DFT results

When a free-standing (001) film of 6 cation layers cut from polar orthorhombic (Pca21) HfO2 (polar axis c, 1×2 cell, with 2 × (OH⁻ added on the positive face and H⁺ added on the negative face) per 52 Å² cell) is calculated with r²SCAN+rVV10 (remark: not checked against measurements; sensitive to the arrangement of H), the vacuum level at the polarization's positive face minus that at its negative face is 1.07 eV.
When a freestanding (011)-oriented Hf0.5Zr0.5O2 thin film 8 cation layers thick, cut from the ferroelectric orthorhombic Pca2_1 phase (P ∥ c, alternating Hf/Zr planes, 3 HF(ads)/37 Å² on each face) is calculated with r²SCAN+rVV10 (remark: not checked against measurements; sensitive to the arrangement of H), the vacuum level at the polarization's positive face minus that at its negative face is -1.58 eV.
We ran r²SCAN on r²SCAN+rVV10 geometries on a freestanding (111)-oriented ZrO2 thin film 5 cation layers thick, cut from the ferroelectric orthorhombic Pca2_1 phase (polar axis [001], adsorbed species: NH2⁻ (positive face) and H⁺ (negative face), 1 each per 46 Å²) (remark: not checked against measurements; sensitive to the arrangement of H) and found that its vacuum level at the polarization's positive face minus that at its negative face is 0.05 eV.